First-principles data

Crystal, Symmetry, System, Method, Remark, Result
hexagonal zirconium, "P6_3/mmc, no. 194", "vacancy-mediated Ge diffusion, substitutional on the Zr site, paired with V_Zr", RPBE on r2SCAN geometries, not checked against measurements, migration barrier (within the (001) plane) 0.94 eV; upper bound on the migration barrier (in all three dimensions) 1.05 eV; top of the highest hop in which the guest moves (above the lowest guest-vacancy pair) 0.94 eV; solute-vacancy binding energy (positive if they attract) 0.15 eV
"uncovered (100) face of Si0.5Ge0.5, reconstructed into asymmetric dimers with primitive (2×2) periodicity", -, "C atom (bonded to H and 2 C; C-C 1.38 to 1.43 Å) of intact adsorbed Ru(EtCp)2, surface coverage 0.82 nm⁻²", HSE06 ΔSCF on r2SCAN+rVV10 geometries, "its lab check passed, but had no case like this; one random arrangement of the alloy; partly dissociated, with a bond stretched by over 18%; less sure, as electrons probably drifted into a level that the hole pulls down", "core-level C 1s binding energy (from the vacuum level of the adsorbate-free surface, calibrated to one measured line) 289.17 eV"
gas-phase dissociative ionization e⁻ + InBr3(SMe2) → InBr2(SMe2) + Br⁺ + 2 e⁻, -, -, CCSD(T)//ωB97X-D3(BJ), not checked against measurements, thermochemical threshold energy at 0 K 15.10 eV
gallium(III) arsenide, -, "pair made of a Si dopant on an As site and a Ga vacancy (Si_As–V_Ga), total magnetization (μB): 0 for q = 0, 1 for q = -1", HSE06, it has rearranged away from the named sites; the same atoms are lower as another defect; one charge is never the lowest (negative U); such values missed their lab check, "relaxation energy (charge -1, from the geometry of charge 0) 0.56 eV"
"lone iron atom on a free-standing one-layer 1T-SnS2 membrane with two S vacancies, one in each face and as near each other as possible", -, -, r2SCAN+rVV10, not checked against measurements; assumes that the spin changes freely; a lower state that displaces an atom of the sheet isn't counted, barrier to pass through the sheet from its deepest site 1.58 eV
α-quartz SiO2(10-10) with 7.6 vicinal silanols per nm², -, "reaction O-H* + Si2Cl6 → O-Si(SiCl3)Cl2* + HCl (first ligand exchange; SiCl3 = trichlorosilyl), 1.31 nm² supercell", RPBE//r2SCAN+rVV10, r2SCAN+rVV10 missed its lab check on barriers, "activation barrier (from the adsorbed state) 1.34 eV; transition-state energy (relative to the separated reactants) 1.87 eV; reverse barrier (from the adsorbed products) 0.61 eV; overall barrier (largest rise from any state to a later one, desorption included) 1.87 eV"
O vacancy close to the interface of a HfO2/SiO2 gate stack on Si0.75Ge0.25(001) biaxially strained to match Si, -, "2.6 Å into the amorphous SiO2 from interface 1, the upper (001) face of Si0.75Ge0.25 against SiO2, total charge 0, reaction: among the atoms of Si-Si + HF, a step that breaks F-H and forms Hf-O, O-Hf, Si-H and Si-F", RPBE, one path at one site in one model; a more direct path may be much lower; not checked against measurements, reverse barrier 4.19 eV
"clean (010)-oriented NiSi surface (Pnma convention, b shorter than a and c)", -, "C atom (bonded to O and Ni) of intact adsorbed Ni(CO)4, surface coverage 0.89 nm⁻²", r2SCAN ΔSCF on r2SCAN+rVV10 geometries, "not checked against measurements; the thin slab distorts; the surface is metastable, as it has a lower form; partly dissociated, with a bond stretched by over 18%; at best metastable, as a reacted form is lower", "core-level C 1s binding-energy shift (relative to C bonded to O and Ni in gaseous Ni(CO)4, after adding the adsorbate-free surface's work function) -2.90 eV; initial-state part of the C 1s shift (relative to C bonded to O and Ni in gaseous Ni(CO)4, after adding the adsorbate-free surface's work function) 0.20 eV; final-state (screening) part of the C 1s shift (relative to C bonded to O and Ni in gaseous Ni(CO)4, after adding the adsorbate-free surface's work function) -3.10 eV"
amorphous In-Ga oxide (In:Ga = 1:2), -, "Ga atom (bonded to 4 O; 3.32 Å from the defect) at interstitial H (charge +1; as a hydroxyl; nearest metals Ga at 2.3 Å, In at 2.7 Å, Ga at 3.1 Å, In at 3.3 Å and Ga at 3.3 Å)", r2SCAN, "not checked against measurements; a learned potential made the glass; without the cell's charged background, about 0.2 eV higher per unit of positive charge; with the core hole its sign may differ", initial-state Ga 1s binding-energy shift (relative to its element's mean in the defect-free film) -0.04 eV; initial-state Ga 1s binding-energy shift (relative to the same atom without the defect) 0.06 eV
hexagonal vanadium aluminum carbide, "P6_3/mmc, no. 194", "vacancy-mediated Pd diffusion, substitutional on the Al site, paired with V_Al", optB86b-vdW on r2SCAN geometries, not checked against measurements, solute-vacancy binding energy (positive if they attract) -0.10 eV
MgO, Fm-3m, "N on O's site next to N on O's site, charge +3, spin 1/2, about C2v symmetry, nucleus: Mg with 5 O at 1.97 to 2.13 Å and 1 N at 2.17 Å, 2.17 Å from the atom with the most spin, mean of 2 alike", DD-PBE0 on HSE06 geometries, the isotropic part lacks core polarization, isotropic ²⁵Mg hyperfine coupling a -5.47 MHz; axial ²⁵Mg hyperfine coupling b (A∥ = a + 2b) -1.07 MHz
trigonal divanadium nitride, "P-31m, no. 162", "vacancy-mediated Ge diffusion, on the V sublattice, in a pair with one V vacancy", PBEsol on r2SCAN geometries, not checked against measurements; activation energies built on it missed their lab check, migration barrier (within the (001) plane) 3.34 eV; upper bound on the migration barrier (in all three dimensions) 3.35 eV; top of the highest hop in which the guest moves (above the lowest guest-vacancy pair) 3.34 eV
"bare CoSi2(111), ending in a Si-Co-Si trilayer", -, "Mo atom (bonded to 6 F) of intact adsorbed MoF6, coverage 0.91 per nm²", RPBE ΔSCF on r2SCAN+rVV10 geometries, "not checked against measurements; partly dissociated, with a bond stretched by over 18%; at best metastable, as a reacted form is lower; about the mean of a spin-split line; less sure for a transition metal in a compound", "core-level Mo 3d5/2 binding-energy shift (relative to Mo bonded to 6 F in gaseous MoF6, after adding the adsorbate-free surface's work function) -8.59 eV"
a single Al adatom at an A step (with a square microfacet) of Pd(111), -, -, transition-state theory on PBEsol, "the same calculation in r2SCAN+rVV10 missed its lab check on barriers; the adatom is metastable, as it's lower once it enters or rearranges the surface; the prefactor is assumed, and may be tenfold off", rate per path of descending the step by exchange (25 °C) 3e+10 s⁻¹; rate per path of descending the step by exchange (100 °C) 8.1e+10 s⁻¹
a-InGaZnO (In:Ga:Zn = 4:1:1), -, "O atom (bonded to 2 In and 1 Ga at 1.99 to 2.09 Å), quenched sample no. 5, free of defects", HSE06 on r2SCAN geometries, such values missed their lab check; a learned potential made the glass, quadrupole coupling C_Q of ¹⁷O 6.34 MHz
a-InGaZnO (In:Ga:Zn = 3:1:2), -, "In atom (bonded to 6 O; 3.43 Å from the defect) at interstitial H (charge +1; as a hydroxyl; nearest metals In at 2.5 Å, Ga at 2.5 Å, In at 2.6 Å, In at 2.7 Å and Zn at 2.8 Å)", LAK on r2SCAN geometries, "such values missed their lab check, which had only other elements; a learned potential made the glass", quadrupole coupling C_Q of ¹¹⁵In 112 MHz